Simulation summary

| crystal | case | method | remark | result |
|---|---|---|---|---|
| hexagonal GaN | Li(Ga)–Si(Ga) center, charge 0, Cs symmetry, local vibrational mode: the 3rd highest of 11 | r²SCAN | may lie within the host's longitudinal optical band | isotope shift of the harmonic wavenumber (³⁰Si in place of ²⁸Si at the defect's Si) -5.5 cm-1 |
| C-type Y₂O₃ | Al(Y)–N(O) center, charge +4, C1 symmetry, local vibrational mode: the 4th highest of 6, mainly a stretch of O-Al | r²SCAN | its lab check passed, but had no case like this | isotope shift of the harmonic wavenumber (¹⁸O in place of ¹⁶O at an O 1.75 Å from the defect's Al) -27.0 cm-1 |